First-principles data

[rev-vdW-DF2] pseudomorphic V/ZrN(100) with a clean substrate surface (remark: the same calculation in r2SCAN+rVV10 missed its lab check on wetting): energy cost per film atom of growing monolayer 1 from strain-free bulk metal (negative when wetting is favoured) = 1.31 eV, ΔEf (ML 2) per atom vs. unstrained bulk metal = -0.65 eV, ΔEf (ML 3) per atom vs. unstrained bulk metal = 0.09 eV, surface energy change Δγ at 1 ML, with the film metal referenced to its bulk = 2.00 J m⁻²
[r2SCAN+rVV10] pseudomorphic Pd film on Au(100) (remark: this method missed its lab check on wetting; this method wrongly makes the bulk metal magnetic): energy cost per film atom of growing monolayer 1 from strain-free bulk metal (negative when wetting is favoured) = 0.26 eV, ΔEf (ML 2) per atom vs. unstrained bulk metal = 0.06 eV, ΔEf (ML 3) per atom vs. unstrained bulk metal = 0.00 eV, surface energy change Δγ at 1 ML, with the film metal referenced to its bulk = 0.49 J m⁻²
[DFT (PBEsol)] pseudomorphic Au film on Hf(0001) (remark: the same calculation in r2SCAN+rVV10 missed its lab check on wetting): energy cost per film atom of growing monolayer 1 from strain-free bulk metal (negative when wetting is favoured) = -0.91 eV, ΔEf (ML 2) per atom vs. unstrained bulk metal = 0.10 eV, ΔEf (ML 3) per atom vs. unstrained bulk metal = 0.22 eV, surface energy change Δγ at 1 ML, with the film metal referenced to its bulk = -1.68 J m⁻², binding energy per atom of the first monolayer relative to free atoms (positive = bound) = 4.64 eV, overlayer-to-subsurface energy difference per atom, E_sub − E_surf, for the first ML capped by one substrate layer = 0.57 eV
[rev-vdW-DF2] pseudomorphic Os on monolayer MoS2 (remark: the same calculation in r2SCAN+rVV10 missed its lab check on wetting): energy cost per film atom of growing monolayer 1 from strain-free bulk metal (negative when wetting is favoured) = 3.74 eV, ΔEf (ML 2) per atom vs. unstrained bulk metal = 0.47 eV, ΔEf (ML 3) per atom vs. unstrained bulk metal = 0.80 eV, surface energy change Δγ at 1 ML, with the film metal referenced to its bulk = 6.88 J m⁻², binding energy per atom of the first monolayer relative to free atoms (positive = bound) = 4.97 eV
[DFT (PBEsol)] pseudomorphic Al on Ag(110) (remark: the same calculation in r2SCAN+rVV10 missed its lab check on wetting): energy cost per film atom of growing monolayer 1 from strain-free bulk metal (negative when wetting is favoured) = -0.23 eV, ΔEf (ML 2) per atom vs. unstrained bulk metal = 0.03 eV, ΔEf (ML 3) per atom vs. unstrained bulk metal = -0.11 eV, surface energy change Δγ at 1 ML, with the film metal referenced to its bulk = -0.32 J m⁻², binding energy per atom of the first monolayer relative to free atoms (positive = bound) = 4.04 eV, overlayer-to-subsurface energy difference per atom, E_sub − E_surf, for the first ML capped by one substrate layer = -0.06 eV
[RPBE] pseudomorphic Ti film on Mo(100) (remark: the same calculation in r2SCAN+rVV10 missed its lab check on wetting): energy cost per film atom of growing monolayer 1 from strain-free bulk metal (negative when wetting is favoured) = -1.13 eV, ΔEf (ML 2) per atom vs. unstrained bulk metal = 0.00 eV, ΔEf (ML 3) per atom vs. unstrained bulk metal = 0.13 eV, surface energy change Δγ at 1 ML, with the film metal referenced to its bulk = -1.80 J m⁻², binding energy per atom of the first monolayer relative to free atoms (positive = bound) = 5.95 eV, overlayer-to-subsurface energy difference per atom, E_sub − E_surf, for the first ML capped by one substrate layer = 0.95 eV
[RPBE] pseudomorphic Ni film on Ta(110) (remark: the same calculation in r2SCAN+rVV10 missed its lab check on wetting): energy cost per film atom of growing monolayer 1 from strain-free bulk metal (negative when wetting is favoured) = -0.43 eV, ΔEf (ML 2) per atom vs. unstrained bulk metal = 0.65 eV, ΔEf (ML 3) per atom vs. unstrained bulk metal = 0.33 eV, surface energy change Δγ at 1 ML, with the film metal referenced to its bulk = -0.87 J m⁻², binding energy per atom of the first monolayer relative to free atoms (positive = bound) = 4.56 eV, overlayer-to-subsurface energy difference per atom, E_sub − E_surf, for the first ML capped by one substrate layer = 0.59 eV
[DFT (PBEsol)] pseudomorphic Cu film on Ir(110) (remark: the same calculation in r2SCAN+rVV10 missed its lab check on wetting): energy cost per film atom of growing monolayer 1 from strain-free bulk metal (negative when wetting is favoured) = -0.63 eV, ΔEf (ML 2) per atom vs. unstrained bulk metal = 0.00 eV, ΔEf (ML 3) per atom vs. unstrained bulk metal = 0.12 eV, surface energy change Δγ at 1 ML, with the film metal referenced to its bulk = -0.97 J m⁻², binding energy per atom of the first monolayer relative to free atoms (positive = bound) = 4.70 eV, overlayer-to-subsurface energy difference per atom, E_sub − E_surf, for the first ML capped by one substrate layer = 1.06 eV
[DFT (PBEsol)] coherently strained V on TiN(111) with a full O monolayer where the next N layer would sit (remark: the same calculation in r2SCAN+rVV10 missed its lab check on wetting; an idealized termination): energy cost per film atom of growing monolayer 1 from strain-free bulk metal (negative when wetting is favoured) = 1.73 eV, surface energy change Δγ at 1 ML, with the film metal referenced to its bulk = 3.58 J m⁻²
[DFT (PBEsol)] pseudomorphic Ru on Rh(111) (remark: the same calculation in r2SCAN+rVV10 missed its lab check on wetting): energy cost per film atom of growing monolayer 1 from strain-free bulk metal (negative when wetting is favoured) = 0.33 eV, ΔEf (ML 2) per atom vs. unstrained bulk metal = -0.11 eV, ΔEf (ML 3) per atom vs. unstrained bulk metal = -0.03 eV, surface energy change Δγ at 1 ML, with the film metal referenced to its bulk = 0.85 J m⁻², binding energy per atom of the first monolayer relative to free atoms (positive = bound) = 7.44 eV, overlayer-to-subsurface energy difference per atom, E_sub − E_surf, for the first ML capped by one substrate layer = -0.34 eV
[rev-vdW-DF2] pseudomorphic Au film on Ru(0001) (remark: the same calculation in r2SCAN+rVV10 missed its lab check on wetting): energy cost per film atom of growing monolayer 1 from strain-free bulk metal (negative when wetting is favoured) = -0.42 eV, ΔEf (ML 2) per atom vs. unstrained bulk metal = 0.04 eV, ΔEf (ML 3) per atom vs. unstrained bulk metal = 0.14 eV, surface energy change Δγ at 1 ML, with the film metal referenced to its bulk = -1.05 J m⁻², binding energy per atom of the first monolayer relative to free atoms (positive = bound) = 3.79 eV, overlayer-to-subsurface energy difference per atom, E_sub − E_surf, for the first ML capped by one substrate layer = 1.47 eV
[RPBE] Ru grown pseudomorphically on fcc Co(110) (remark: the same calculation in r2SCAN+rVV10 missed its lab check on wetting): energy cost per film atom of growing monolayer 1 from strain-free bulk metal (negative when wetting is favoured) = 0.56 eV, ΔEf (ML 2) per atom vs. unstrained bulk metal = 0.38 eV, ΔEf (ML 3) per atom vs. unstrained bulk metal = 0.54 eV, surface energy change Δγ at 1 ML, with the film metal referenced to its bulk = 0.99 J m⁻², binding energy per atom of the first monolayer relative to free atoms (positive = bound) = 5.42 eV, overlayer-to-subsurface energy difference per atom, E_sub − E_surf, for the first ML capped by one substrate layer = -0.03 eV
[rev-vdW-DF2] pseudomorphic Re on Pd(110) (remark: the same calculation in r2SCAN+rVV10 missed its lab check on wetting): energy cost per film atom of growing monolayer 1 from strain-free bulk metal (negative when wetting is favoured) = 1.48 eV, ΔEf (ML 2) per atom vs. unstrained bulk metal = -0.33 eV, ΔEf (ML 3) per atom vs. unstrained bulk metal = -0.11 eV, surface energy change Δγ at 1 ML, with the film metal referenced to its bulk = 2.19 J m⁻², binding energy per atom of the first monolayer relative to free atoms (positive = bound) = 6.60 eV, overlayer-to-subsurface energy difference per atom, E_sub − E_surf, for the first ML capped by one substrate layer = -1.08 eV
[rev-vdW-DF2] pseudomorphic Pd film on V(100) (remark: the same calculation in r2SCAN+rVV10 missed its lab check on wetting): energy cost per film atom of growing monolayer 1 from strain-free bulk metal (negative when wetting is favoured) = -1.17 eV, ΔEf (ML 2) per atom vs. unstrained bulk metal = 0.05 eV, ΔEf (ML 3) per atom vs. unstrained bulk metal = 0.11 eV, surface energy change Δγ at 1 ML, with the film metal referenced to its bulk = -2.12 J m⁻², binding energy per atom of the first monolayer relative to free atoms (positive = bound) = 5.20 eV, overlayer-to-subsurface energy difference per atom, E_sub − E_surf, for the first ML capped by one substrate layer = 1.13 eV
[r2SCAN+rVV10] pseudomorphic W film on Ti(0001) (remark: this method missed its lab check on wetting; the slab's magnetism may be an artefact): energy cost per film atom of growing monolayer 1 from strain-free bulk metal (negative when wetting is favoured) = 0.90 eV, ΔEf (ML 2) per atom vs. unstrained bulk metal = 0.29 eV, ΔEf (ML 3) per atom vs. unstrained bulk metal = 0.42 eV, surface energy change Δγ at 1 ML, with the film metal referenced to its bulk = 1.94 J m⁻², binding energy per atom of the first monolayer relative to free atoms (positive = bound) = 7.45 eV, overlayer-to-subsurface energy difference per atom, E_sub − E_surf, for the first ML capped by one substrate layer = -0.60 eV
[rev-vdW-DF2] pseudomorphic Pb film on W(100) (remark: the same calculation in r2SCAN+rVV10 missed its lab check on wetting): energy cost per film atom of growing monolayer 1 from strain-free bulk metal (negative when wetting is favoured) = -1.24 eV, ΔEf (ML 2) per atom vs. unstrained bulk metal = 0.11 eV, surface energy change Δγ at 1 ML, with the film metal referenced to its bulk = -1.98 J m⁻²
[DFT (PBEsol)] pseudomorphic Co film on Rh(100) (remark: the same calculation in r2SCAN+rVV10 missed its lab check on wetting): energy cost per film atom of growing monolayer 1 from strain-free bulk metal (negative when wetting is favoured) = 0.21 eV, ΔEf (ML 2) per atom vs. unstrained bulk metal = 0.04 eV, ΔEf (ML 3) per atom vs. unstrained bulk metal = 0.10 eV, surface energy change Δγ at 1 ML, with the film metal referenced to its bulk = 0.47 J m⁻², binding energy per atom of the first monolayer relative to free atoms (positive = bound) = 5.61 eV, overlayer-to-subsurface energy difference per atom, E_sub − E_surf, for the first ML capped by one substrate layer = -0.07 eV
[RPBE] pseudomorphic Pd on Fe(100) (remark: the same calculation in r2SCAN+rVV10 missed its lab check on wetting; this method wrongly makes the bulk metal magnetic): energy cost per film atom of growing monolayer 1 from strain-free bulk metal (negative when wetting is favoured) = -0.69 eV, ΔEf (ML 2) per atom vs. unstrained bulk metal = 0.05 eV, ΔEf (ML 3) per atom vs. unstrained bulk metal = 0.02 eV, surface energy change Δγ at 1 ML, with the film metal referenced to its bulk = -1.35 J m⁻²
[r2SCAN+rVV10] pseudomorphic Re film on Ir(100) (remark: this method missed its lab check on wetting): energy cost per film atom of growing monolayer 1 from strain-free bulk metal (negative when wetting is favoured) = 0.34 eV, ΔEf (ML 2) per atom vs. unstrained bulk metal = -0.03 eV, ΔEf (ML 3) per atom vs. unstrained bulk metal = -0.03 eV, surface energy change Δγ at 1 ML, with the film metal referenced to its bulk = 0.74 J m⁻², binding energy per atom of the first monolayer relative to free atoms (positive = bound) = 7.62 eV, overlayer-to-subsurface energy difference per atom, E_sub − E_surf, for the first ML capped by one substrate layer = -1.00 eV
[r2SCAN+rVV10] pseudomorphic Os film on Fe(110) (remark: this method missed its lab check on wetting): energy cost per film atom of growing monolayer 1 from strain-free bulk metal (negative when wetting is favoured) = 0.66 eV, ΔEf (ML 2) per atom vs. unstrained bulk metal = 1.08 eV, ΔEf (ML 3) per atom vs. unstrained bulk metal = 0.86 eV, surface energy change Δγ at 1 ML, with the film metal referenced to its bulk = 1.84 J m⁻², binding energy per atom of the first monolayer relative to free atoms (positive = bound) = 7.90 eV, overlayer-to-subsurface energy difference per atom, E_sub − E_surf, for the first ML capped by one substrate layer = 0.10 eV
[rev-vdW-DF2] pseudomorphic Rh film on Al(100) (remark: the same calculation in r2SCAN+rVV10 missed its lab check on wetting): energy cost per film atom of growing monolayer 1 from strain-free bulk metal (negative when wetting is favoured) = -0.51 eV, ΔEf (ML 2) per atom vs. unstrained bulk metal = 0.60 eV, ΔEf (ML 3) per atom vs. unstrained bulk metal = -0.03 eV, surface energy change Δγ at 1 ML, with the film metal referenced to its bulk = -1.00 J m⁻², binding energy per atom of the first monolayer relative to free atoms (positive = bound) = 6.62 eV, overlayer-to-subsurface energy difference per atom, E_sub − E_surf, for the first ML capped by one substrate layer = -1.28 eV
[rev-vdW-DF2] pseudomorphic W film on Al(110) (remark: the same calculation in r2SCAN+rVV10 missed its lab check on wetting): energy cost per film atom of growing monolayer 1 from strain-free bulk metal (negative when wetting is favoured) = 1.87 eV, ΔEf (ML 2) per atom vs. unstrained bulk metal = 0.19 eV, ΔEf (ML 3) per atom vs. unstrained bulk metal = 0.34 eV, surface energy change Δγ at 1 ML, with the film metal referenced to its bulk = 2.59 J m⁻², binding energy per atom of the first monolayer relative to free atoms (positive = bound) = 6.86 eV, overlayer-to-subsurface energy difference per atom, E_sub − E_surf, for the first ML capped by one substrate layer = -1.64 eV
[DFT (PBEsol)] pseudomorphic Pd film on Ta(110) (remark: the same calculation in r2SCAN+rVV10 missed its lab check on wetting): energy cost per film atom of growing monolayer 1 from strain-free bulk metal (negative when wetting is favoured) = -1.09 eV, ΔEf (ML 2) per atom vs. unstrained bulk metal = 0.33 eV, ΔEf (ML 3) per atom vs. unstrained bulk metal = 0.19 eV, surface energy change Δγ at 1 ML, with the film metal referenced to its bulk = -2.30 J m⁻², binding energy per atom of the first monolayer relative to free atoms (positive = bound) = 5.54 eV, overlayer-to-subsurface energy difference per atom, E_sub − E_surf, for the first ML capped by one substrate layer = 0.90 eV
[RPBE] pseudomorphic Mg/TiN(100) with a clean substrate surface (remark: the same calculation in r2SCAN+rVV10 missed its lab check on wetting): energy cost per film atom of growing monolayer 1 from strain-free bulk metal (negative when wetting is favoured) = 0.19 eV, ΔEf (ML 2) per atom vs. unstrained bulk metal = 0.08 eV, ΔEf (ML 3) per atom vs. unstrained bulk metal = 0.08 eV, surface energy change Δγ at 1 ML, with the film metal referenced to its bulk = 0.33 J m⁻², binding energy per atom of the first monolayer relative to free atoms (positive = bound) = 1.15 eV
[rev-vdW-DF2] pseudomorphic Ni on Mo(110) (remark: the same calculation in r2SCAN+rVV10 missed its lab check on wetting): energy cost per film atom of growing monolayer 1 from strain-free bulk metal (negative when wetting is favoured) = -0.29 eV, ΔEf (ML 2) per atom vs. unstrained bulk metal = 0.44 eV, ΔEf (ML 3) per atom vs. unstrained bulk metal = 0.29 eV, surface energy change Δγ at 1 ML, with the film metal referenced to its bulk = -0.67 J m⁻², overlayer-to-subsurface energy difference per atom, E_sub − E_surf, for the first ML capped by one substrate layer = 0.68 eV
[DFT (PBEsol)] pseudomorphic Re film on Cu(110) (remark: the same calculation in r2SCAN+rVV10 missed its lab check on wetting): energy cost per film atom of growing monolayer 1 from strain-free bulk metal (negative when wetting is favoured) = 2.14 eV, ΔEf (ML 2) per atom vs. unstrained bulk metal = -0.13 eV, ΔEf (ML 3) per atom vs. unstrained bulk metal = 0.79 eV, surface energy change Δγ at 1 ML, with the film metal referenced to its bulk = 3.82 J m⁻², binding energy per atom of the first monolayer relative to free atoms (positive = bound) = 6.64 eV, overlayer-to-subsurface energy difference per atom, E_sub − E_surf, for the first ML capped by one substrate layer = -0.92 eV
[RPBE] pseudomorphic Os on Pd(100) (remark: the same calculation in r2SCAN+rVV10 missed its lab check on wetting; the program warned about an electronic state; the slab's magnetism may be an artefact): energy cost per film atom of growing monolayer 1 from strain-free bulk metal (negative when wetting is favoured) = 1.62 eV, ΔEf (ML 2) per atom vs. unstrained bulk metal = -0.32 eV, ΔEf (ML 3) per atom vs. unstrained bulk metal = 0.50 eV, surface energy change Δγ at 1 ML, with the film metal referenced to its bulk = 3.28 J m⁻², binding energy per atom of the first monolayer relative to free atoms (positive = bound) = 5.97 eV
[RPBE] pseudomorphic W film on Mo(110) (remark: the same calculation in r2SCAN+rVV10 missed its lab check on wetting): energy cost per film atom of growing monolayer 1 from strain-free bulk metal (negative when wetting is favoured) = 0.16 eV, ΔEf (ML 2) per atom vs. unstrained bulk metal = 0.03 eV, ΔEf (ML 3) per atom vs. unstrained bulk metal = 0.02 eV, surface energy change Δγ at 1 ML, with the film metal referenced to its bulk = 0.36 J m⁻², binding energy per atom of the first monolayer relative to free atoms (positive = bound) = 7.49 eV, overlayer-to-subsurface energy difference per atom, E_sub − E_surf, for the first ML capped by one substrate layer = -0.15 eV
[r2SCAN+rVV10] pseudomorphic Os film on Ta(110) (remark: this method missed its lab check on wetting): energy cost per film atom of growing monolayer 1 from strain-free bulk metal (negative when wetting is favoured) = 0.15 eV, ΔEf (ML 2) per atom vs. unstrained bulk metal = 1.01 eV, ΔEf (ML 3) per atom vs. unstrained bulk metal = 0.57 eV, surface energy change Δγ at 1 ML, with the film metal referenced to its bulk = 0.32 J m⁻², binding energy per atom of the first monolayer relative to free atoms (positive = bound) = 8.41 eV, overlayer-to-subsurface energy difference per atom, E_sub − E_surf, for the first ML capped by one substrate layer = -0.25 eV
[DFT (PBEsol)] pseudomorphic Os film on Pt(100) (remark: the same calculation in r2SCAN+rVV10 missed its lab check on wetting): energy cost per film atom of growing monolayer 1 from strain-free bulk metal (negative when wetting is favoured) = 1.25 eV, ΔEf (ML 2) per atom vs. unstrained bulk metal = -0.26 eV, ΔEf (ML 3) per atom vs. unstrained bulk metal = 0.44 eV, surface energy change Δγ at 1 ML, with the film metal referenced to its bulk = 2.60 J m⁻², binding energy per atom of the first monolayer relative to free atoms (positive = bound) = 8.21 eV, overlayer-to-subsurface energy difference per atom, E_sub − E_surf, for the first ML capped by one substrate layer = -1.15 eV
[DFT (PBEsol)] pseudomorphic Mo film on Ru(0001) (remark: the same calculation in r2SCAN+rVV10 missed its lab check on wetting): energy cost per film atom of growing monolayer 1 from strain-free bulk metal (negative when wetting is favoured) = 0.17 eV, ΔEf (ML 2) per atom vs. unstrained bulk metal = 0.34 eV, ΔEf (ML 3) per atom vs. unstrained bulk metal = 0.42 eV, surface energy change Δγ at 1 ML, with the film metal referenced to its bulk = 0.43 J m⁻², binding energy per atom of the first monolayer relative to free atoms (positive = bound) = 6.95 eV, overlayer-to-subsurface energy difference per atom, E_sub − E_surf, for the first ML capped by one substrate layer = -0.26 eV
[DFT (PBEsol)] pseudomorphic Re/TiC(100) with a clean substrate surface (remark: the same calculation in r2SCAN+rVV10 missed its lab check on wetting): energy cost per film atom of growing monolayer 1 from strain-free bulk metal (negative when wetting is favoured) = 1.88 eV, ΔEf (ML 2) per atom vs. unstrained bulk metal = -0.98 eV, ΔEf (ML 3) per atom vs. unstrained bulk metal = 0.80 eV, surface energy change Δγ at 1 ML, with the film metal referenced to its bulk = 3.22 J m⁻², binding energy per atom of the first monolayer relative to free atoms (positive = bound) = 6.91 eV